Computed values

Mg4O7Zn3 [R-3m], R-3m order with 43% unlike pairs
functional: GGA-PBEsol
theoretical electronic band gap: 2.72 eV

ordered In0.5Al0.5N [P3m1], +1.5% uniaxial strain along [0001]
functional: LDA
orientationally averaged effective hole mass (harmonic average): 0.383 m₀

ordered Sn0.0625Si0.4375Ge0.5 [Cm], -2.4% biaxial strain in the (100) plane
functional: MACE-MPA-0 (machine-learned potential)
cell volume per atom: 21.7 Å³ per atom

CoMoPtTi [F-43m]
functional: PET-OMat-S (machine-learned potential)
remark: not the ground state
minimum optical phonon frequency ω_min at the Γ point (imaginary modes negative): 148.5 cm^-1

S3W [P4/nmm]
functional: PET-MAD-S 1.6 (machine-learned potential)
cell volume per atom: 28.3 Å³ per atom

BiHfKO6Sr [F-43m]
functional: r²SCAN
remark: doubtful
orientationally averaged effective hole mass (harmonic average): 1.342 m₀

B2FeNi [Amm2], +2.4% uniaxial strain along [010]
functional: LDA
largest B–ligand distance in the first coordination shell: 2.121 Å
average strain perpendicular to the loading direction: -0.802 %

B4Fe3Ni [Pm]
functional: PET-OMat-S (machine-learned potential)
E_form: -0.33 eV atom⁻¹